Calculated properties

the gas-phase oxidative addition Mo(C6H6)(CO)2 + CH3CH2I → Mo(C2H5)(C6H6)I(CO)2 / transition-state theory with Eckart tunneling on PBE0-D3(BJ)//ωB97X-D3(BJ) (remark: the same calculation in ωB97M-V missed its lab check on rates; may be far slower at low pressure; backside and radical paths weren't searched) / log10 of the high-pressure-limit rate constant (cm³ molecule⁻¹ s⁻¹) at 100 °C -17.3 / log10 of the high-pressure-limit rate constant (cm³ molecule⁻¹ s⁻¹) at 200 °C -16.9 / log10 of the high-pressure-limit rate constant (cm³ molecule⁻¹ s⁻¹) at 300 °C -16.6 / log10 of the high-pressure-limit rate constant (cm³ molecule⁻¹ s⁻¹) at 400 °C -16.4